Calculated properties

With HSE06 hybrid DFT, we obtain for an O vacancy with added 2 H near the interface of HfO2 on Si(001) (0.3 Å into the amorphous HfO2 from interface 1, the upper (001) face of Si against HfO2) (remark: one site in one model) a net spin moment of the cell at charge 0 of 0.00 μB.
Calculations on trivalent Si center back-bonded to two Si atoms and one O atom near the Si(001)/HfSiO4 interface (bottom interface Si(001)/HfSiO4, no. 2, 0.6 Å on the Si side) with HSE06 hybrid DFT (remark: one site in one model) yield a net spin moment of the cell at charge +1 of 0.00 μB, a nearest-neighbour distance of the Si atom (Si–O), q = +1 of 1.606 Å and a partial charge of the silicon atom from intrinsic atomic orbitals, charge state +1 of 0.82 e.
Calculations on substitutional N on a threefold-coordinated Si site with three Si neighbors near the Al2O3/Si(001) interface (bottom interface Si(001)/Al2O3, no. 2, 0.6 Å on the Si side) with HSE06 hybrid DFT (remark: one site in one model) yield a net spin moment of the cell at charge 0 of 0.00 μB, a nearest-neighbour distance of the N atom (N–Si), q = 0 of 1.812 Å and a partial charge of the nitrogen atom from intrinsic atomic orbitals, charge state 0 of -0.99 e.
With HSE06 hybrid DFT, we obtain for a regular C-C bond with added 2 H near the interface of SiO2 on the polar faces of 4H-SiC (model 4) (1.1 Å deep in 4H-SiC, interface 1, Si-face (0001) 4H-SiC/SiO2) (remark: one site in one model) a net spin moment of the cell at charge -2 of 0.00 μB.
Calculations on V_O defect in the interface region of SiO2 on Si(001) (site with 2 bonded Si neighbours, 0.2 Å into Si from interface 2) with HSE06 hybrid DFT (remark: one site in one model) yield a net spin moment of the cell at charge +2 of 0.00 μB and a nearest Si–Si spacing across the vacancy for q = +2 of 4.24 Å.
With HSE06 hybrid DFT, we obtain for Zr on Mo's site in free-standing monolayer 2H-MoTe2 (remark: the spin is unsure; such sites, shapes and spins missed their lab check) a total spin magnetization for charge state +1 of 3 μB and a total spin magnetization for charge state 0 of 2 μB.
Calculations on interstitial H near the SiO2/Si0.75Ge0.25(110) interface, with the Si0.75Ge0.25 strained to Si (on the a-SiO2 side, 5.2 Å from interface 2, bonds: 1 O at charge +1, 1 Si at charge -1) with HSE06 hybrid DFT (remark: one site in one model; its depth differs with its charge) yield a net spin moment of the cell at charge +1 of 0.00 μB, a nearest-neighbour distance of the H atom (H–O), q = +1 of 0.997 Å and a partial charge of the hydrogen atom from intrinsic atomic orbitals, charge state +1 of 0.43 e.
Calculations on an additional copper atom in an amorphous Si-rich SiN:H matrix with 13 atomic percent hydrogen (charge state -1, averaged over the lowest-energy site in each cell) with r2SCAN meta-GGA (remark: the glass is a bond-switching model; the guest binds to a flaw of the glass in some cells) yield a total spin moment M_tot of 0 μB.
With HSE06 hybrid DFT, we obtain for a V_O complex with 2 N replacing 2 neighboring O, near the a-Al2O3/a-InGaZnO4 interface (0.4 Å into the a-Al2O3 from interface 2) (remark: one site in one model) a net spin moment of the cell at charge +4 of 0.00 μB.
Calculations on Nb on W's site in free-standing monolayer 2H-WSe2 with HSE06 hybrid DFT (remark: such sites, shapes and spins missed their lab check) yield a total spin magnetization for charge state +1 of 0.0 μB, a Nb–Se bond length to the nearest neighbor (q = +1) of 2.55 Å, a net atomic charge of Nb from Bader analysis, charge state +1 of 1.50 e, a total spin magnetization for charge state 0 of 1 μB, a Nb–Se bond length to the nearest neighbor (q = 0) of 2.55 Å and a net atomic charge of Nb from Bader analysis, charge state 0 of 1.50 e.
With HSE06 hybrid DFT, we obtain for substitutional defect Y_Hf in an unsupported 1T-HfS2 sheet one monolayer thick (remark: a carrier spreads over the cell; such sites, shapes and spins missed their lab check) a total spin magnetization for charge state 0 of 1 μB, an Y–S bond length to the nearest neighbor (q = 0) of 2.70 Å and a net atomic charge of Y from Bader analysis, charge state 0 of 2.00 e.
Calculations on V_O with 2 added H near the a-Al2O3/a-InGa3Zn2O8 interface (2.6 Å into the a-InGa3Zn2O8 from interface 1) with HSE06 hybrid DFT (remark: one site in one model; the passivant doesn't stay bonded at the defect; its depth differs with its charge) yield a net spin moment of the cell at charge +3 of 1 μB and a largest atomic Hirshfeld spin population, on Zn, charge state +3 of 0.21 μB.
Calculations on a Si dangling bond (backed by three Si, a model of the Pb1 centre) with added NH2 near the interface of Si4O5N2/Si(001) (z = 1.1 Å into Si, with z = 0 at interface 2) with HSE06 hybrid DFT (remark: one site in one model) yield a net spin moment of the cell at charge 0 of 0.00 μB.
With HSE06 hybrid DFT, we obtain for a Ga dangling bond (backed by two As and one O) with Si in place of the Ga near the interface of Al2O3 on cation-terminated In0.5Ga0.5As(001) (0.4 Å deep in In0.5Ga0.5As, from interface 1 at its cation-terminated top (001) face bordering Al2O3) (remark: one site in one model) a net spin moment of the cell at charge -2 of 0.00 μB, a nearest-neighbour distance of the Si atom (Si–O), q = -2 of 1.709 Å and a partial charge of the silicon atom from intrinsic atomic orbitals, charge state -2 of 0.53 e.
Calculations on Re on Mo's site in free-standing monolayer MoS2 (2H) under 2% biaxial compression with HSE06 hybrid DFT (remark: such sites, shapes and spins missed their lab check) yield a total spin magnetization for charge state +1 of 0.0 μB, a Re–S bond length to the nearest neighbor (q = +1) of 2.36 Å, a net atomic charge of Re from Bader analysis, charge state +1 of 1.01 e, a total spin magnetization for charge state 0 of 1 μB, a Re–S bond length to the nearest neighbor (q = 0) of 2.34 Å and a net atomic charge of Re from Bader analysis, charge state 0 of 1.02 e.
Calculations on a Ga dangling bond (backed by three N) with Si in place of the Ga near the interface of Al2SiO5 on GaN(0001) (0.8 Å into the GaN from interface 1, the Ga face, (0001), of GaN against Al2SiO5) with HSE06 hybrid DFT (remark: one site in one model) yield a net spin moment of the cell at charge +2 of 0.00 μB, a nearest-neighbour distance of the Si atom (Si–N), q = +2 of 1.699 Å and a partial charge of the silicon atom from intrinsic atomic orbitals, charge state +2 of 1.49 e.
Calculations on V_N defect in the interface region of SiO2 on GaN(1-100) (GaN side of interface 2, depth 3.4 Å, 4 Ga first neighbours) with HSE06 hybrid DFT (remark: one site in one model) yield a net spin moment of the cell at charge 0 of 1 μB, a nearest Ga–Ga spacing across the vacancy for q = 0 of 2.87 Å and a largest atomic Hirshfeld spin population, on Ga, charge state 0 of 0.20 μB.
With HSE06 hybrid DFT, we obtain for an N vacancy with added 2 F near the interface of Si3N4 on Si(001) (z = 0.1 Å into Si, with z = 0 at interface 1) (remark: one site in one model) a net spin moment of the cell at charge -1 of 0.00 μB.
Calculations on V_O with 2 added H near the a-HfO2/a-SiO2 interface (0.3 Å into the a-HfO2 from interface 1) with HSE06 hybrid DFT (remark: one site in one model; the passivant doesn't stay bonded at the defect) yield a net spin moment of the cell at charge +3 of 1 μB and a largest atomic Hirshfeld spin population, on Hf, charge state +3 of 0.42 μB.
Calculations on H interstitial near Si3N4 on both polar faces of Al0.25Ga0.75N (3.6 Å into the Al0.25Ga0.75N from interface 1, the metal face, (0001), of Al0.25Ga0.75N against Si3N4, bonded to 1 N at charge +1, bonded to 1 Al + 2 Ga at charge -1) with HSE06 hybrid DFT (remark: one site in one model; the H stays a proton, with its electrons on the stack's own atoms) yield a net spin moment of the cell at charge 0 of 1 μB, a nearest-neighbour distance of the H atom (H–N), q = 0 of 1.042 Å, a partial charge of the hydrogen atom from intrinsic atomic orbitals, charge state 0 of 0.21 e and a largest atomic Hirshfeld spin population, on Ga, charge state 0 of 0.31 μB.
Calculations on Mo-site In in free-standing 2H-MoSe2 single layer with HSE06 hybrid DFT (remark: the spin is unsure; such sites, shapes and spins missed their lab check) yield a total spin magnetization for charge state +1 of 2 μB and a total spin magnetization for charge state 0 of 3 μB.
Calculations on an O vacancy with added NH near the interface of amorphous SiO2 on amorphous InGaZnO4 (model 2) (3.2 Å into the amorphous InGaZnO4 from interface 1) with HSE06 hybrid DFT (remark: one site in one model; the passivant doesn't stay bonded at the defect) yield a net spin moment of the cell at charge 0 of 0.00 μB.
Calculations on an adatom of C on free-standing monolayer phosphorene with HSE06 hybrid DFT (remark: the same atoms are lower as another defect; the spin is unsure; such sites, shapes and spins missed their lab check) yield a total spin magnetization for charge state 0 of 0.0 μB.
With HSE06 hybrid DFT, we obtain for Cl adatom on free-standing monolayer h-BN (remark: such sites, shapes and spins missed their lab check) a total spin magnetization for charge state +1 of 0.0 μB, a Cl–N bond length to the nearest neighbor (q = +1) of 1.78 Å, a net atomic charge of Cl from Bader analysis, charge state +1 of 0.10 e, a total spin magnetization for charge state 0 of 1 μB, a Cl–N bond length to the nearest neighbor (q = 0) of 2.54 Å and a net atomic charge of Cl from Bader analysis, charge state 0 of -0.27 e.